{"formula": "H-passivated Si(110) (initially one H per top-layer Si) with HCl added at a coverage of 0.8 nm⁻²", "case": "recoil ejection of H from the surface, H knocked outward at 0° to the surface normal, no atom higher, 1 H-Si bond to the substrate, 1.25 nm² supercell at 0 K", "xc": "DFT (r2SCAN)", "remark": "Bader's method divides the host's own bonds unreliably", "mean Bader charge of the Si bonded to it (before the kick) [e]": 1.34}